Q: What does ωB97M-V//ωB97X-D3(BJ) give for the gas-phase dissociation MgCp(NCO)⁻ → Mg(NCO)⁻ + Cp (remark: not checked against measurements)?
A: The 0 K dissociation energy is 2.25 eV.

Q: What does HSE06 on r2SCAN+rVV10 geometries give for polar orthorhombic (Pca21) Hf0.5Zr0.5O2 with Y on 6.25% of the cation sites, Ge on 3.12% of the cation sites and compensating vacancies on 1.56% of the O sites (stress-free, one quasi-random Zr15Hf14Y2GeO63 cell, lowest unconstrained path found for polarization reversal in 32 formula units)?
A: The calculated energy gap (at the transition state) is 5.3 eV.